Calculated properties

We ran DFT (PBEsol) on Ir incorporated on the Ru sublattice in RuLaCa₂O₆ in R3̄ (site fraction 1/4) (remark: doubtful: the moment doesn't fit the electron count, so bands are partly filled on this k-mesh) and found that its reflectance at 589 nm is 26.80 %, its refractive index at 589 nm is 2.941, its extinction coefficient at 589 nm is 0.734, its refractive index at 193 nm is 2.302 and its extinction coefficient at 193 nm is 1.298.
We ran HSE06 hybrid DFT on CoRhRuMo in Pmm2 and found that its volume is 12.9 Å³ per atom.
We ran HSEsol on the (010) surface of CsVO3 in Pbcm (6.1 Å film) and found that its electron affinity is 2.40 eV.
When Bi incorporated on the Se sublattice (site 2 of 2) in MoSeTe in Imm2 (site fraction 1/8) is calculated with r²SCAN+rVV10, the lattice constant a is 3.429 Å, the lattice constant b is 28.01 Å, the lattice constant c is 5.917 Å, the mean distance from the doped site to its 3 nearest neighbours is 2.867 Å and the change in volume per atom is 1.874 %.
We ran r2SCAN meta-GGA on Sc substituting for Ti (site 1 of 3) in HfTi3C2As2 in P3m1 (1 in 12) and found that its lattice constant a is 3.290 Å, its lattice constant c is 12.03 Å, its mean distance from the doped site to its 3 nearest neighbours is 2.306 Å and its change in volume per atom is 1.199 %.
When a neutral missing Ga atom (site 3 of 5) in Ga₅N₂P₂Sb in Cm (supercell size: 30 atoms) is calculated with MS-B86bl, the density of states within about 0.4 eV of the Fermi level is 0.179 states/eV per atom.
We ran r2SCAN meta-GGA on Mn incorporated on the Fe sublattice in Zn₂NiFe in P4mm (site fraction 1/8) and found that its density of states within about 0.4 eV of the Fermi level is 0.456 states/eV per atom, its spin polarisation near the Fermi level is -36.34 %, its net spin moment of the cell is 27.13 μB and its largest spin moment on one atom is 3.679 μB.
We ran HSE06 hybrid DFT on a neutral missing Te atom (next to 2 Sn, 1 Te and 1 Ti) in Sn₃TiS₄Te₄ in C2/m (36-atom cell, μi = μi(pure element)) (remark: doubtful: it includes the strain energy of another functional's geometry) and found that its formation energy is 0.25 eV.
We ran rSCAN on In₁₂Os₃Fe in Amm2 and found that its onset of strong absorption (10 per μm) is 1.018 eV, its reflectance at 589 nm is 46.81 %, its refractive index at 589 nm is 4.770, its extinction coefficient at 589 nm is 1.605, its refractive index at 193 nm is 0.933 and its extinction coefficient at 193 nm is 2.507.
We ran HSE06 hybrid DFT on the (110) surface plane of Rh₄ZrSc₅ in P4/mmm (t_film = 4.5 Å) and found that its calculated band gap is 0.00 eV.
When the (110) surface plane of CrTi₄N₅ in I4/mmm (t_film = 8.4 Å) is calculated with DFT (PBEsol) (remark: not the ground state), the net magnetic moment is 0.25 μB per atom.
In experiments on bulk GaMo2C (MAX phase, P63/mmc), the band gap is 0 eV (a metal, no gap). When the (101̄0) surface plane of MAX-phase GaMo₂C (t_film = 7.9 Å) is calculated with HSE06 hybrid DFT, the calculated band gap is 0.00 eV.
We ran DFT (PBEsol) on the (110) surface plane of Zn₃Au₂Rh in P4/mmm (t_film = 6.4 Å) (remark: doubtful) and found that its density of states within about 0.2 eV of the Fermi level is 0.317 states/eV per atom.
When Fe2P-type Pt₂Ge in P6̄2m is calculated with DFT (PBEsol), the formation energy is -0.38 eV per atom.
When a neutral missing Ga atom (site 1 of 4) in Al₅Ga₅CdO₁₆ in Cm (27-atom cell, μi = μi(pure element)) is calculated with MACE-MPA-0 (machine-learned potential), the formation energy is 8.73 eV.
When the (110) surface of InGaAsSb in P2221 (17.3 Å film) is calculated with r2SCAN meta-GGA, the electron affinity is 4.17 eV.
When Sb incorporated on the Se sublattice in SnPb₂S₂Se in P3̄m1 (site fraction 1/4) is calculated with HSE06 hybrid DFT (remark: doubtful: it includes the strain energy of another functional's geometry), the substitution energy is 2.02 eV.
We ran AM05 on the (110) surface plane of RuTa₂ in P4/mmm (t_film = 9.0 Å) and found that its work function is 4.08 eV.
We ran r2SCAN meta-GGA on Lu incorporated on the La sublattice in CuIr₄La₂P₃ in P4̄m2 (site fraction 1/6) and found that its lattice constant a is 4.119 Å, its lattice constant c is 9.878 Å, its mean distance from the doped site to its 16 nearest neighbours is 3.140 Å and its change in volume per atom is -1.246 %.
When Bi incorporated on the Si sublattice in MgCa₂Li₄Si₂N₆ in C2/m (site fraction 1/4) is calculated with rMS-RPBEl, the net spin moment of the cell is 1 μB and the largest spin moment on one atom is 0.228 μB.
When the (101̄0) surface plane of NiMg₂Si in P6₃/mmc (t_film = 7.1 Å) is calculated with r2SCAN meta-GGA, the density of states within about 0.4 eV of the Fermi level is 0.414 states/eV per atom.
When a two-dimensional crystal of ReTa₂S₅Se in Cm (2-layer) is calculated with rev-vdW-DF2, the density of states within about 0.2 eV of the Fermi level is 0.409 states/eV per atom.
We ran TPSS on Sn₂In₃PtSr₃ in P6̄2m (remark: doubtful: it includes the strain energy of another functional's geometry) and found that its formation energy is -0.62 eV per atom.
When CdCuCsSe₂ in Cmme is calculated with DFT (PBEsol), the formation energy is -0.65 eV per atom.
We ran vdW-DF-C09 on As incorporated on the P sublattice in W₃P in C2 (site fraction 1/8) and found that its density of states within about 0.4 eV of the Fermi level is 0.605 states/eV per atom.
We ran vdW-DF2 on neutral Pd on the Ag site in ZnAgPd₂ in Fm3̄m (supercell size: 32 atoms) and found that its density of states within about 0.4 eV of the Fermi level is 0.295 states/eV per atom.
We ran DFT (PBEsol) on the (100) surface plane of Zr₄N₅ in I4/m (t_film = 7.2 Å) and found that its density of states within about 0.2 eV of the Fermi level is 0.161 states/eV per atom.
When a two-dimensional crystal of SnW₂TaS₈ in Cm (1-layer slab) is calculated with mBEEF, the density of states within about 0.2 eV of the Fermi level is 0.330 states/eV per atom.
When Al₃PtTaTi in Amm2 is calculated with TASK, the calculated band gap is 0.00 eV.
When S incorporated on the Cl sublattice (site 2 of 2) in rubidium chloride in R3m (doped with 25% sulfur) is calculated with r2SCAN meta-GGA, the lattice constant a is 4.490 Å, the lattice constant c is 25.04 Å, the mean distance from the doped site to its 6 nearest neighbours is 3.431 Å and the change in volume per atom is 0.900 %.
We ran BEEF-vdW on VZr₂Te₄ in C2/m (remark: doubtful: it includes the strain energy of another functional's geometry) and found that its formation energy is -0.70 eV per atom.
When LaFe in R-3m is calculated with MACE-MPA-0 (machine-learned potential), the lowest optical phonon at the zone centre (negative if imaginary) is 39.53 cm⁻¹.